r2SCAN+U gives Ca2ZrMoO6 in P-1 a closest Mo–O contact distance of 2.00 Å, a closest Zr–O contact distance of 2.07 Å and a closest Ca–O contact distance of 2.34 Å. DFT (r2SCAN) gives CoPdPt2 in P4/mmm a closest Co–Pt contact distance of 2.62 Å and a closest Pd–Pd contact distance of 2.72 Å.